First-principles data

Within optB88-vdW//rev-vdW-DF2, dissociation of adsorbed C$_{2}$H$_{5}$ into CH$_{3}$CH* and H* on Si-terminated t-MoSi$_{2}$(112) (tetragonal) (remark: the same calculation in rev-vdW-DF2 missed its lab check; the barrier may be too low, as DFT didn't follow the whole path) is found to have an E$_{a}$ from the adsorbed reactant of 1.54 eV.
the reaction Al(CH3)* → Al* + CH3* on Al-terminated γ-TiAl(110) was studied in optB88-vdW//rev-vdW-DF2 (remark: the same calculation in rev-vdW-DF2 missed its lab check), where its E$_{a}$ from the adsorbed reactant equals 1.22 eV.
the surface dissociation step CH$_{3}$OH* + * → CH$_{3}$O* + H* on Al/Sc-terminated Al$_{3}$Sc(111) was studied in RPBE//rev-vdW-DF2, where its E$_{a}$ from the adsorbed reactant equals 0.67 eV and its apparent activation energy relative to the gas-phase reactant equals 0.26 eV.
Within optB88-vdW//rev-vdW-DF2, the dissociation of adsorbed CH$_{3}$CH$_{2}$CHCH$_{2}$ into adsorbed CH$_{3}$CHCHCH$_{2}$ and H on Mo(110) (remark: the same calculation in rev-vdW-DF2 missed its lab check) is found to have an E$_{a}$ from the adsorbed reactant of 0.42 eV and an apparent activation energy relative to the gas-phase reactant of -1.35 eV.
CH$_{3}$NC* → CH$_{2}$NC* + H* on Ru/Si-terminated RuSi(110) with the CsCl structure was studied in rev-vdW-DF2 (remark: this method missed its lab check), where its E$_{a}$ from the adsorbed reactant equals 1.30 eV.
the reaction CHC* → C2* + H* on Al/Co-terminated CoAl(110) was studied in optB88-vdW//rev-vdW-DF2 (remark: the same calculation in rev-vdW-DF2 missed its lab check), where its E$_{a}$ from the adsorbed reactant equals 1.33 eV.
Within optB88-vdW//rev-vdW-DF2, the dissociation of adsorbed SiCl$_{3}$ into adsorbed SiCl$_{2}$ and Cl on Si/Ti-terminated C54 TiSi$_{2}$(131) (a < b < c setting) (remark: the same calculation in rev-vdW-DF2 missed its lab check) is found to have an E$_{a}$ from the adsorbed reactant of 0.04 eV.
the reaction Ti(N(CH3)2)2(HCl)NCl* → Ti(N(CH3)2)2NCl* + HCl* on N/Ti-terminated TiN(100) was studied in rev-vdW-DF2 (remark: this method missed its lab check; the barrier may be far too high, as the path may not begin at the reactant's lowest pose; a reactant or product has no intact minimum), where its E$_{a}$ from the adsorbed reactant equals 0.81 eV.